compound; symmetry; case; method; result
O3SeZn4; I-42m; in the unit cell of Zn4O3S; HSE06; theoretical band gap 1.92 eV
C5HfTi3W; R3m; at 2 gigapascals; r²SCAN; density of electronic states g(E) within roughly 0.2 eV on either side of the Fermi level 0.216 states/eV per atom